First-principles data

N on Si's site near the interface of SiO2 on Si(001) (model 2) (0.8 Å into the amorphous SiO2 from interface 1) was studied in r2SCAN (remark: one site in one model; one charge is only metastable; includes a wider rearrangement of the stack; the same calculation in HSE06 missed its lab check), where its thermodynamic transition level ε(0/-1) relative to the Si valence band maximum equals -0.06 eV. Within HSE06, an O vacancy near the interface of HfO<sub>2</sub>/SiO<sub>2</sub> on the Si(001) substrate (1.7 Å into amorphous SiO<sub>2</sub> from interface 3 (second SiO<sub>2</sub>/HfO<sub>2</sub> interface), site bonded to 2 Si) (remark: one site in one model; a metastable level; not converged with the cell's size; this method missed its lab check) is found to have a thermodynamic transition level ε(+2/+1) relative to the Si valence band maximum of 1.01 eV, an E<sub>C</sub> − E<sub>t</sub> (+2/+1, Si) of 0.11 eV, a trap energy E<sub>T</sub> − E<sub>V</sub> for the +2/+1 transition, with respect to the a-HfO<sub>2</sub> valence band of 4.23 eV, an E<sub>c</sub> − E(+2/+1), amorphous HfO<sub>2</sub> of 1.32 eV, a trap energy E<sub>T</sub> − E<sub>V</sub> for the +2/+1 transition, with respect to the a-SiO<sub>2</sub> valence band of 4.85 eV and an E<sub>c</sub> − E(+2/+1), amorphous SiO<sub>2</sub> of 2.63 eV. S occupying a lattice site of Si with additional H near the interface between a film of Si<sub>4</sub>O<sub>5</sub>N<sub>2</sub> and its Si(001) substrate (located in Si, interface 1 at a distance of 2.9 Å) was studied in HSE06 (remark: one site in one model; this method missed its lab check), where its thermodynamic transition level ε(+1/0) relative to the Si valence band maximum equals 1.07 eV. Within HISS, V_O defect in the interface region of Si<sub>2</sub>N<sub>2</sub>O on Si(001) (d = 0.3 Å from interface 1 into a-Si<sub>2</sub>N<sub>2</sub>O, local coordination 2 × Si) (remark: one site in one model; a metastable level in HSE06; the carrier is trapped on other atoms nearby; not converged with the cell's size; the same calculation in HSE06 missed its lab check) is found to have a thermodynamic transition level ε(+2/+1) relative to the Si valence band maximum of 0.51 eV. an O vacancy near the interface of Hf<sub>0.5</sub>Zr<sub>0.5</sub>O<sub>2</sub>/SiO<sub>2</sub> on the Si(001) substrate (d = 0.9 Å on the amorphous Hf<sub>0.5</sub>Zr<sub>0.5</sub>O<sub>2</sub> side of interface 3 (second SiO<sub>2</sub>/Hf<sub>0.5</sub>Zr<sub>0.5</sub>O<sub>2</sub> interface), bonded to 1 Si and 2 Zr) was studied in HISS (remark: one site in one model; one charge is only metastable; the same calculation in HSE06 missed its lab check), where its thermodynamic transition level ε(+1/0) relative to the Si valence band maximum equals -0.08 eV.